First-principles data

r²SCAN+rVV10 run on SiMe3(OH) adsorbed on Si(100)-(2×1), with one Cl on each dimer atom, coverage 0.85 per nm², intact (remark: not checked against measurements) finished: adsorption energy, negative when adsorption is favourable = -0.33 eV